Computed values

| Formula | System | Theory | Remark | K-point conduction-band minimum (CBM) measured from the upper-surface vacuum level [eV] | Share of the CBM partial charge density in layer 1 from the bottom [%] | Share of the CBM partial charge density in layer 2 from the bottom [%] | Share of the CBM partial charge density in layer 3 from the bottom [%] | Share of the CBM partial charge density in layer 4 from the bottom [%] | Share of the CBM partial charge density in layer 5 from the bottom [%] |
|---|---|---|---|---|---|---|---|---|---|
| 5-layer stack of MoS2 in AbA CaC BcB AbA BaB stacking | stacking order: bottom → top, anions: uppercase | r²SCAN+rVV10 | not checked against measurements | -4.387 | 0.00 | 0.00 | 0.00 | 100 | 0.00 |